Calculated properties

Task: estimate the HSE06+SOC result for In0.125Al0.875P/GaP on GaP(001).
Answer: conduction-band offset (second layer minus the first layer) 0.541 eV, valence-band offset (first layer minus the second layer) -0.416 eV, computed bandgap of the first layer 2.09 eV and computed bandgap of the second layer 2.22 eV

Task: estimate the r²SCAN+rVV10 result for Fm-3m Pt(110) on F-43m LiZnN(110) (remark: this method failed a lab check: work of separation).
Answer: work of interfacial separation 2.69 J m-2